Simulation summary

InGa3SbAs3 in Amm2, at 2 GPa by hybrid DFT (HSE06) -> computed VBM–CBM gap 0.85 eV
zinc-blende Si₀.₅Ge₀.₅, at p = 1.5 GPa by GFN1-xTB (tight binding) -> atomic volume 22.7 Å^3/atom
CdTe₆Zn₅ in Pmm2 by DFT (r2SCAN) -> atomic volume 29.6 Å^3/atom
ordered ZrHf₀.₇₅Ti₀.₂₅Ge in I4̄2m by DFT (r2SCAN) -> E_form -0.71 eV per atom
CrV in Pm3̄m by RPA@r2SCAN -> E_form -0.07 eV per atom
Zr2Zn2GaGe in P-6m2 by DFT (PBEsol) -> B0 126 GPa
ClSSb in C2/m by r2SCAN+D3(BJ) (remark: without LO-TO splitting) -> highest Γ-point phonon frequency 325 1/cm
Al₂AsO₈P in Cmmm, +1.2% [001]/[100] shear strain by DFT (r2SCAN) -> lowest zone-center optical phonon frequency (negative if imaginary) 191.9 1/cm
MgMoSe₄ in P2/c by DFT (r2SCAN) -> E_form -0.55 eV per atom
Cu₃Ru₂ in I4/mmm by PBEsol+SOC -> DOS near EF (about ±0.2 eV) 1.078 states/eV per atom
GeSiTi in C2/m, in the unit cell of MoGeSi by DFT (LDA) -> DOS near EF (about ±0.2 eV) 0.867 states/eV per atom
ordered CdS₀.₂Se₀.₆Te₀.₂ in R3m by PET-MAD-S 1.6 (machine-learned potential) -> Hill shear modulus 15.57 GPa, modulus of elasticity (Hill average) 42.07 GPa, elastic stiffness coefficient c11 71.65 GPa, elastic stiffness coefficient c12 35.73 GPa, elastic stiffness coefficient c13 32.63 GPa, elastic stiffness coefficient c33 77.40 GPa